{"formula": "tetragonal ThRh2Si2", "sg": "I4/mmm", "case": "+2.4% biaxial strain in the (100) plane", "xc": "PET-OMat-S (machine-learned potential)", "lowest optical phonon frequency at Γ (imaginary shown as negative) [1/cm]": 100.2}
{"formula": "rhombohedral Sr3W2O9", "sg": "R-3c", "xc": "HSE06@PBE", "computed band gap [eV]": 5.08}